Simulation summary

According to HSE06 + transition-state theory with a kT/h prefactor, a regular Si–O bond near the a-SiO2/a-InGaZnO4 interface (model 2) (2.1 Å into the amorphous SiO2 from interface 1, total charge 0, reaction: Si-O + NH3 → Si-NH2 + H-O) (remark: one path at one site in one model; may include a change elsewhere in the stack; not checked against measurements) has a lg(k_f/s⁻¹), ZPE-corrected, at 125 °C of -9.7, a lg(k_f/s⁻¹), ZPE-corrected, at 400 °C of -0.3, a log10 k_r (s⁻¹, ZPE-corrected, T = 125 °C) of -2.3 and a log10 k_r (s⁻¹, ZPE-corrected, T = 400 °C) of 4.2.
At the HSE06 + transition-state theory with a kT/h prefactor level, a regular Si-Si bond near the interface of SiO2 on Si(001) (model 3) (1.6 Å into the Si from interface 1, total charge 0, reaction: Si-Si + H2 → Si-H + H-Si) (remark: one path at one site in one model; the reactants have a lower arrangement; not checked against measurements) shows a lg(k_f/s⁻¹), ZPE-corrected, at 125 °C of -7.8 and a lg(k_f/s⁻¹), ZPE-corrected, at 400 °C of 0.9.
According to r2SCAN + transition-state theory with a kT/h prefactor, host O atom near the interface of a-Al2O3 on a-InGa3Zn2O8 (5.1 Å into the amorphous Al2O3 from interface 2, total charge +1, reaction: O-H → H on another O, sought towards the channel's middle) (remark: one path at one site in one model; not checked against measurements) has a lg(k_f/s⁻¹), ZPE-corrected, at 125 °C of 8.4, a lg(k_f/s⁻¹), ZPE-corrected, at 400 °C of 10.5, a log10 k_r (s⁻¹, ZPE-corrected, T = 125 °C) of -8.3 and a log10 k_r (s⁻¹, ZPE-corrected, T = 400 °C) of 0.6.
According to HISS + transition-state theory with a kT/h prefactor, a Si dangling bond (backed by two Si and one Ge, a model of the Pb1 centre) near the interface of SiO2 on Si0.75Ge0.25(001) strained to Si (1.0 Å into the Si0.75Ge0.25 from interface 1, total charge 0, reaction: Si-H + HF → Si-F + H2) (remark: one path at one site in one model; the reactants have a lower arrangement; not checked against measurements) has a lg(k_f/s⁻¹), ZPE-corrected, at 125 °C of -8.1 and a lg(k_f/s⁻¹), ZPE-corrected, at 400 °C of 0.7.
According to HSE06 + transition-state theory with a kT/h prefactor, a C dangling bond (backed by three Si) near the interface of nitrided SiO2 on 4H-SiC(11-20) (0.7 Å into the 4H-SiC from interface 2, total charge 0, reaction: C• + H2 → C-H + H) (remark: one path at one site in one model; this method missed its lab check) has a lg(k_f/s⁻¹), ZPE-corrected, at 125 °C of 6.6, a lg(k_f/s⁻¹), ZPE-corrected, at 400 °C of 9.4, a log10 k_r (s⁻¹, ZPE-corrected, T = 125 °C) of 7.1 and a log10 k_r (s⁻¹, ZPE-corrected, T = 400 °C) of 9.7.
According to r2SCAN+rVV10 + transition-state theory with a kT/h prefactor, an interfacial Ge dangling bond (Si₂Ge back-bonds) at SiO2 on unstrained Si0.25Ge0.75(001) (0.9 Å into the Si0.25Ge0.75 from interface 1, total charge 0, reaction: Ge• + H2 → Ge-H + H) (remark: one path at one site in one model; the released atom ends up bonded, not free; the same calculation in HSE06 missed its lab check) has a lg(k_f/s⁻¹), ZPE-corrected, at 125 °C of 5.7 and a lg(k_f/s⁻¹), ZPE-corrected, at 400 °C of 8.9.
According to HSE06 + transition-state theory with a kT/h prefactor, V_O near the a-Al2O3/a-In3GaZn2O8 interface (6.6 Å into the amorphous In3GaZn2O8 from interface 2, total charge +1, reaction: H in the O vacancy → the vacancy + H on a nearby anion) (remark: one path at one site in one model; not checked against measurements) has a lg(k_f/s⁻¹), ZPE-corrected, at 125 °C of 2.9 and a lg(k_f/s⁻¹), ZPE-corrected, at 400 °C of 7.2.
According to r2SCAN + transition-state theory with a kT/h prefactor, a V_O defect in the vicinity of the interface between Al2O3 and the As-terminated (001) surface of In0.5Ga0.5As (5.2 Å into the amorphous Al2O3 from interface 1, the upper As-terminated (001) face of In0.5Ga0.5As against Al2O3, total charge +1, reaction: H in the O vacancy → the vacancy + H on a nearby anion) (remark: one path at one site in one model; not checked against measurements) has a lg(k_f/s⁻¹), ZPE-corrected, at 125 °C of -26.8 and a lg(k_f/s⁻¹), ZPE-corrected, at 400 °C of -10.4.
At the HSE06 + transition-state theory with a kT/h prefactor level, a regular Al-O bond near the interface of Al2O3 on GaN(0001) (1.6 Å into the amorphous Al2O3 from interface 1, the Ga face, (0001), of GaN against Al2O3, total charge 0, reaction: among the atoms of Al-O + H2, a step that breaks Ga-O, O-Al and H-H and forms Ga-H and O-H) (remark: one path at one site in one model; a more direct path may be much lower; not checked against measurements) shows a lg(k_f/s⁻¹), ZPE-corrected, at 125 °C of 3.0, a lg(k_f/s⁻¹), ZPE-corrected, at 400 °C of 7.3, a log10 k_r (s⁻¹, ZPE-corrected, T = 125 °C) of 8.3 and a log10 k_r (s⁻¹, ZPE-corrected, T = 400 °C) of 10.4.
According to RPBE + transition-state theory with a kT/h prefactor, a Ge3≡Ge• dangling bond near the HfO2/Ge(001) interface (0.7 Å into the Ge from interface 2, the lower (001) face of Ge against HfO2, total charge 0, reaction: Ge• + H2 → Ge-H + H) (remark: one path at one site in one model; the released atom ends up bonded, not free; an end point may not be fully relaxed; more than one step, with one saddle converged; not checked against measurements) has a lg(k_f/s⁻¹), ZPE-corrected, at 125 °C of 3.8 and a lg(k_f/s⁻¹), ZPE-corrected, at 400 °C of 7.8.
According to HISS + transition-state theory with a kT/h prefactor, a Si dangling bond (backed by three N) near the interface of Si3N4 on the polar faces of Al0.25Ga0.75N (5.1 Å into the amorphous Si3N4 from interface 2, the N face, (000-1), of Al0.25Ga0.75N against Si3N4, total charge 0, reaction: Si-H + HF → Si-F + H2) (remark: one path at one site in one model; not checked against measurements) has a lg(k_f/s⁻¹), ZPE-corrected, at 125 °C of -9.3, a lg(k_f/s⁻¹), ZPE-corrected, at 400 °C of 0.0, a log10 k_r (s⁻¹, ZPE-corrected, T = 125 °C) of 3.2 and a log10 k_r (s⁻¹, ZPE-corrected, T = 400 °C) of 7.4.
According to HSE06+D3(BJ) + transition-state theory with a kT/h prefactor, a V_N defect in the vicinity of the interface between hBN and the WSe2 monolayer (1.9 Å into the h-BN from interface 1, total charge +1, reaction: the N vacancy + H2 → 2 H on its cations) (remark: one path at one site in one model; an end point may not be fully relaxed; may include a change elsewhere in the stack; not checked against measurements) has a lg(k_f/s⁻¹), ZPE-corrected, at 125 °C of 10.6, a lg(k_f/s⁻¹), ZPE-corrected, at 400 °C of 11.8, a log10 k_r (s⁻¹, ZPE-corrected, T = 125 °C) of -11.6 and a log10 k_r (s⁻¹, ZPE-corrected, T = 400 °C) of -1.3.
At the r2SCAN + transition-state theory with a kT/h prefactor level, V_O near the a-HfO2/a-In3GaZn2O8 interface (0.0 Å into the amorphous HfO2 from interface 2, total charge +1, reaction: H in the O vacancy → the vacancy + H on a nearby anion) (remark: one path at one site in one model; the reactants have a lower arrangement; not checked against measurements) shows a lg(k_f/s⁻¹), ZPE-corrected, at 125 °C of -3.1 and a lg(k_f/s⁻¹), ZPE-corrected, at 400 °C of 3.7.
According to r2SCAN + transition-state theory with a kT/h prefactor, V_O near the a-HfO2/a-InGa3Zn2O8 interface (2.5 Å into the amorphous InGa3Zn2O8 from interface 1, total charge +2, reaction: H in the O vacancy + H on a nearby anion → the vacancy + H2) (remark: one path at one site in one model; not checked against measurements) has a lg(k_f/s⁻¹), ZPE-corrected, at 125 °C of 8.0 and a lg(k_f/s⁻¹), ZPE-corrected, at 400 °C of 10.2.
At the HSE06 + transition-state theory with a kT/h prefactor level, an N dangling bond (backed by two Si and one Ga) near the interface of Si3N4 on the polar faces of GaN (1.3 Å into the amorphous Si3N4 from interface 1, the Ga face, (0001), of GaN against Si3N4, total charge 0, reaction: N-H + H′2 → N-H′ + HH′) (remark: one path at one site in one model; an end point may not be fully relaxed; more than one step, with one saddle converged; not checked against measurements) shows a lg(k_f/s⁻¹), ZPE-corrected, at 125 °C of -0.9 and a lg(k_f/s⁻¹), ZPE-corrected, at 400 °C of 5.0.
According to HSE06 + transition-state theory with a kT/h prefactor, a regular Al-O bond near the interface of orthorhombic Hf0.5Zr0.5O2(100) on amorphous Al2O3 (1.1 Å into the amorphous Al2O3 from interface 1, total charge 0, reaction: Al-O + H2 → Al-H + H-O) (remark: one path at one site in one model; not checked against measurements) has a lg(k_f/s⁻¹), ZPE-corrected, at 125 °C of 5.2, a lg(k_f/s⁻¹), ZPE-corrected, at 400 °C of 8.6, a log10 k_r (s⁻¹, ZPE-corrected, T = 125 °C) of 7.5 and a log10 k_r (s⁻¹, ZPE-corrected, T = 400 °C) of 10.0.
According to HSE06 + transition-state theory with a kT/h prefactor, an O vacancy near the interface of amorphous Al2O3 on bixbyite In2O3(001) (0.0 Å into the amorphous Al2O3 from interface 2, total charge +1, reaction: H in the O vacancy → the vacancy + H on a nearby anion) (remark: one path at one site in one model; not checked against measurements) has a lg(k_f/s⁻¹), ZPE-corrected, at 125 °C of -10.7 and a lg(k_f/s⁻¹), ZPE-corrected, at 400 °C of -0.8.
At the RPBE + transition-state theory with a kT/h prefactor level, an O vacancy near the interface of amorphous HfO2 on amorphous InGaZn4O7 (0.9 Å into the amorphous InGaZn4O7 from interface 2, total charge 0, reaction: the O vacancy + H2 → 2 H on its cations) (remark: one path at one site in one model; more than one step, with one saddle converged; not checked against measurements) shows a lg(k_f/s⁻¹), ZPE-corrected, at 125 °C of 10.1, a lg(k_f/s⁻¹), ZPE-corrected, at 400 °C of 11.5, a log10 k_r (s⁻¹, ZPE-corrected, T = 125 °C) of 7.2 and a log10 k_r (s⁻¹, ZPE-corrected, T = 400 °C) of 9.8.
At the r2SCAN + transition-state theory with a kT/h prefactor level, Si_2O≡Si dangling bond near the interface in Si(001)/SiO2/HfO2 (0.5 Å into the Si from interface 4, the lower (001) face of Si against SiO2, total charge 0, reaction: Si• + H2O → Si-OH + H) (remark: one path at one site in one model; the released atom ends up bonded, not free; not checked against measurements) shows a lg(k_f/s⁻¹), ZPE-corrected, at 125 °C of -2.2, a lg(k_f/s⁻¹), ZPE-corrected, at 400 °C of 4.2, a log10 k_r (s⁻¹, ZPE-corrected, T = 125 °C) of -5.6 and a log10 k_r (s⁻¹, ZPE-corrected, T = 400 °C) of 2.2.
According to HISS + transition-state theory with a kT/h prefactor, a V_O defect in the vicinity of the interface between Al2O3 and the Ga-terminated (001) surface of GaAs (2.5 Å into the amorphous Al2O3 from interface 1, the upper cation-terminated (001) face of GaAs against Al2O3, total charge +1, reaction: H in the O vacancy → the vacancy + H on a nearby anion) (remark: one path at one site in one model; not checked against measurements) has a lg(k_f/s⁻¹), ZPE-corrected, at 125 °C of -12.2 and a lg(k_f/s⁻¹), ZPE-corrected, at 400 °C of -1.7.
At the HISS + transition-state theory with a kT/h prefactor level, V_O near the a-Al2O3/a-InGaZnO4 interface (2.0 Å into the amorphous Al2O3 from interface 1, total charge +1, reaction: H in the O vacancy → the vacancy + H on a nearby anion) (remark: one path at one site in one model; not checked against measurements) shows a lg(k_f/s⁻¹), ZPE-corrected, at 125 °C of -18.6 and a lg(k_f/s⁻¹), ZPE-corrected, at 400 °C of -5.5.
At the RPBE + transition-state theory with a kT/h prefactor level, Ge dangling bond with two Ge and one O back bonds near the Ge(001)/GeO2 interface (0.9 Å into the Ge from interface 1, total charge 0, reaction: Ge-H + H′2 → Ge-H′ + HH′) (remark: one path at one site in one model; an end point may not be fully relaxed; more than one step, with one saddle converged; not checked against measurements) shows a lg(k_f/s⁻¹), ZPE-corrected, at 125 °C of -15.4 and a lg(k_f/s⁻¹), ZPE-corrected, at 400 °C of -3.6.
At the HSE06 + transition-state theory with a kT/h prefactor level, an O-vacancy defect near the Hf0.5Zr0.5O2(100) (orthorhombic)/SiO2 (amorphous) interface (1.8 Å into the amorphous SiO2 from interface 1, total charge 0, reaction: Si-Si + H2O → Si-OH + H-Si) (remark: one path at one site in one model; not checked against measurements) shows a lg(k_f/s⁻¹), ZPE-corrected, at 125 °C of -13.4, a lg(k_f/s⁻¹), ZPE-corrected, at 400 °C of -2.4, a log10 k_r (s⁻¹, ZPE-corrected, T = 125 °C) of -9.9 and a log10 k_r (s⁻¹, ZPE-corrected, T = 400 °C) of -0.4.
At the HISS + transition-state theory with a kT/h prefactor level, a dangling bond on Si back-bonded to one Ge, one O and one Si near the interface between SiO2 and Si0.5Ge0.5(001) strained to the Si lattice (0.7 Å into the Si0.5Ge0.5 from interface 2, total charge 0, reaction: Si-H → bare Si + H in a nearby bond) (remark: one path at one site in one model; the same calculation in HSE06 missed its lab check) shows a lg(k_f/s⁻¹), ZPE-corrected, at 125 °C of -27.3, a lg(k_f/s⁻¹), ZPE-corrected, at 400 °C of -10.6, a log10 k_r (s⁻¹, ZPE-corrected, T = 125 °C) of 2.9 and a log10 k_r (s⁻¹, ZPE-corrected, T = 400 °C) of 7.2.
At the RPBE + transition-state theory with a kT/h prefactor level, Si dangling bond back-bonded to two N and one O near the Si2N2O/Si(001) interface (3.4 Å into the amorphous Si2N2O from interface 2, total charge 0, reaction: Si-F + H2O → Si-OH + HF) (remark: one path at one site in one model; no saddle lies above both ends; not checked against measurements) shows a lg(k_f/s⁻¹), ZPE-corrected, at 125 °C of -5.2 and a lg(k_f/s⁻¹), ZPE-corrected, at 400 °C of 2.4.
According to RPBE + transition-state theory with a kT/h prefactor, a regular Hf-O bond near the interface of monoclinic HfO2(001) on amorphous SiO2 (0.3 Å into the monoclinic HfO2 from interface 1, total charge 0, reaction: Hf-O + NH3 → Hf-NH2 + H-O) (remark: one path at one site in one model; not checked against measurements) has a lg(k_f/s⁻¹), ZPE-corrected, at 125 °C of -12.2, a lg(k_f/s⁻¹), ZPE-corrected, at 400 °C of -1.7, a log10 k_r (s⁻¹, ZPE-corrected, T = 125 °C) of 4.5 and a log10 k_r (s⁻¹, ZPE-corrected, T = 400 °C) of 8.2.
At the HISS + transition-state theory with a kT/h prefactor level, an O vacancy near the interface of amorphous Al2O3 on amorphous InGaZn4O7 (0.2 Å into the amorphous Al2O3 from interface 1, total charge +1, reaction: H in the O vacancy → the vacancy + H on a nearby anion) (remark: one path at one site in one model; may include a change elsewhere in the stack; not checked against measurements) shows a lg(k_f/s⁻¹), ZPE-corrected, at 125 °C of -5.9, a lg(k_f/s⁻¹), ZPE-corrected, at 400 °C of 2.0, a log10 k_r (s⁻¹, ZPE-corrected, T = 125 °C) of -1.0 and a log10 k_r (s⁻¹, ZPE-corrected, T = 400 °C) of 4.9.
At the r2SCAN + transition-state theory with a kT/h prefactor level, Si dangling bond with two Si and one O back bonds near the Si(001)/Al2O3 interface (0.6 Å into the Si from interface 1, the upper (001) face of Si against Al2O3, total charge 0, reaction: Si-H → bare Si + H in a nearby bond) (remark: one path at one site in one model; more than one step, with one saddle converged; the same calculation in HSE06 missed its lab check) shows a lg(k_f/s⁻¹), ZPE-corrected, at 125 °C of -22.4, a lg(k_f/s⁻¹), ZPE-corrected, at 400 °C of -7.7, a log10 k_r (s⁻¹, ZPE-corrected, T = 125 °C) of 3.6 and a log10 k_r (s⁻¹, ZPE-corrected, T = 400 °C) of 7.6.
According to r2SCAN+rVV10 + transition-state theory with a kT/h prefactor, silicon dangling bond backed by one germanium, one oxygen and one silicon atom near the interface of HfO2/SiO2 on Si0.75Ge0.25(001) strained to the silicon lattice (0.6 Å into the Si0.75Ge0.25 from interface 1, the upper (001) face of Si0.75Ge0.25 against SiO2, total charge 0, reaction: Si-H + H2O → Si-OH + H2) (remark: one path at one site in one model; not checked against measurements) has a lg(k_f/s⁻¹), ZPE-corrected, at 125 °C of -29.0 and a lg(k_f/s⁻¹), ZPE-corrected, at 400 °C of -11.7.
According to LC-ωPBE + transition-state theory with a kT/h prefactor, a Si dangling bond (backed by three Si, a centre of the Pb family) near the interface of Si4O5N2 on a Si(001) substrate (0.9 Å into the Si from interface 1, total charge 0, reaction: Si• + H2 → Si-H + H) (remark: one path at one site in one model; the released atom ends up bonded, not free; the reactants have a lower arrangement; the same calculation in HSE06 missed its lab check) has a lg(k_f/s⁻¹), ZPE-corrected, at 125 °C of 7.8 and a lg(k_f/s⁻¹), ZPE-corrected, at 400 °C of 10.1.
According to HISS + transition-state theory with a kT/h prefactor, vacant N site near the boundary between Al2SiO5 and GaN(0001) (1.5 Å into the GaN from interface 1, the Ga face, (0001), of GaN against Al2SiO5, total charge +2, reaction: H in the N vacancy → the vacancy + H on a nearby anion) (remark: one path at one site in one model; not checked against measurements) has a lg(k_f/s⁻¹), ZPE-corrected, at 125 °C of -17.3, a lg(k_f/s⁻¹), ZPE-corrected, at 400 °C of -4.8, a log10 k_r (s⁻¹, ZPE-corrected, T = 125 °C) of -3.3 and a log10 k_r (s⁻¹, ZPE-corrected, T = 400 °C) of 3.5.
According to LC-ωPBE + transition-state theory with a kT/h prefactor, an N dangling bond (backed by three Ga) near the interface of SiO2 on the polar faces of Al0.25Ga0.75N (0.9 Å into the Al0.25Ga0.75N from interface 2, the N face, (000-1), of Al0.25Ga0.75N against SiO2, total charge 0, reaction: N• + H2 → N-H + H) (remark: one path at one site in one model; a route with other bond changes is lower; a higher saddle may be missing; not checked against measurements) has a lg(k_f/s⁻¹), ZPE-corrected, at 125 °C of -2.0, a lg(k_f/s⁻¹), ZPE-corrected, at 400 °C of 4.3, a log10 k_r (s⁻¹, ZPE-corrected, T = 125 °C) of -8.4 and a log10 k_r (s⁻¹, ZPE-corrected, T = 400 °C) of 0.6.